Calculated properties

crystal & space group & system & method & result \\
\hline
tetragonal Ag3 Al4 In1 La2 & No. 115 & Au incorporated on the Ag sublattice (5-fold site), 1 in 12 & OFR2 & density of states within about 0.4 eV of the Fermi level 0.453 states/eV per atom \\
rhombohedral Ag3 Ca4 Rh1 & No. 166 & neutral Ag-site vacancy (next to 3 Ag, 8 Ca and 3 Rh), 32-atom cell & r2SCAN+D3(BJ)-ATM & density of states within about 0.4 eV of the Fermi level 0.488 states/eV per atom \\
V2Pd5 & C2/c & - & hybrid DFT (HSE06) & density of states within about 0.4 eV of the Fermi level 0.464 states/eV per atom; spin polarisation near the Fermi level 18.38 %; largest spin moment on one atom 1.963 μB \\
hexagonal Al1 C4 Ru1 Ti6 & No. 187 & neutral Ru-on-Ti antisite (site 1 of 3), 48-atom cell & DFT (r2SCAN) & density of states within about 0.4 eV of the Fermi level 0.388 states/eV per atom \\
tetragonal Au1 Ba2 La1 & No. 99 & Cd incorporated on the Au sublattice, 1 in 8 & vdW-DF3-opt1 & density of states within about 0.4 eV of the Fermi level 1.323 states/eV per atom \\
tetragonal Ru1 Zn1 Zr2 & No. 123 & - & SG4 & density of states within about 0.4 eV of the Fermi level 0.583 states/eV per atom \\
tetragonal Al2 Ru4 Ta1 Ti1 & No. 123 & neutral Al-site vacancy (site 2 of 2), 32-atom cell & SOGGA & density of states within about 0.4 eV of the Fermi level 0.727 states/eV per atom \\
Nb3Ir & Pm-3n & Sb substituting for Ir, 25% Sb & optB88-vdW & density of states within about 0.4 eV of the Fermi level 0.975 states/eV per atom \\
hexagonal Pd6 Sb4 Y1 & No. 187 & Bi incorporated on the Sb sublattice (6-fold site), 1 in 12 & DFT (r2SCAN) & density of states within about 0.4 eV of the Fermi level 0.423 states/eV per atom \\
tetragonal Mn1 Rh3 Zn4 & No. 123 & neutral Mn-site vacancy, 32-atom cell & DFT (r2SCAN) & density of states within about 0.4 eV of the Fermi level 0.474 states/eV per atom; spin polarisation near the Fermi level -4.37 %; net spin moment of the cell 11.32 μB; largest spin moment on one atom 3.928 μB \\
tetragonal As1 Nb4 Ni1 & No. 124 & - & mTASK & density of states within about 0.4 eV of the Fermi level 0.757 states/eV per atom \\
Hf3Pd4Si4 & Immm & Ge substituting for Si (next to 6 Hf, 2 Pd and 1 Si), 25% Ge & AM05 & density of states within about 0.4 eV of the Fermi level 0.333 states/eV per atom \\